subsurface interstitial Cl under the Rh(110) surface, 1.6 Cl atoms/nm², most stable site 2.15 to 4.3 Å deep
functional: rev-vdW-DF2
remark: metastable, as a structure with a displaced host atom lies over 1 eV lower
Cl vib. freq. (fixed host, min. of 3 modes): 374 1/cm
vibrational wavenumber of Cl in the frozen host (intermediate mode of three): 409 1/cm
Cl vibrational frequency (highest of three modes, frozen lattice): 416 1/cm

one additional Cl atom incorporated in an amorphous Ru70Ta30 matrix, in one cell, at the most stable site, with nearby atoms Ru 2.34, Ru 2.38, Ta 2.46, Ta 2.49, Ru 2.84 Å away
functional: r2SCAN meta-GGA
remark: a learned potential made the glass
ω_min of the three Cl vibrational modes in the frozen-host approximation: 230 1/cm
frequency of the second-lowest of the three chlorine vibrational modes with the host held fixed: 273 1/cm
Cl vibrational frequency (frozen host, highest of three modes): 297 1/cm

Cl at a subsurface interstitial site of the Si-terminated hexagonal-phase MoSi2(10-11) surface, 1.4 Cl atoms/nm², most stable site 2.15 to 4.3 Å deep
functional: rev-vdW-DF2
remark: metastable, as a structure with a displaced host atom lies over 1 eV lower
Cl vib. freq. (fixed host, min. of 3 modes): 254 1/cm
vibrational wavenumber of Cl in the frozen host (intermediate mode of three): 363 1/cm
Cl vibrational frequency (highest of three modes, frozen lattice): 467 1/cm

one additional Cl atom incorporated in an amorphous Ir45Ta55 matrix, in one cell, at the highest saddle of the easiest endless path, with nearby atoms Ir 2.27, Ta 2.31, Ta 2.34, Ta 2.40, Ta 2.49, Ta 2.90 Å away
functional: r2SCAN meta-GGA
remark: a learned potential made the glass; no mode is imaginary here, as the unstable one also moves the host
ω_min of the three Cl vibrational modes in the frozen-host approximation: 236 1/cm
frequency of the second-lowest of the three chlorine vibrational modes with the host held fixed: 365 1/cm
Cl vibrational frequency (frozen host, highest of three modes): 420 1/cm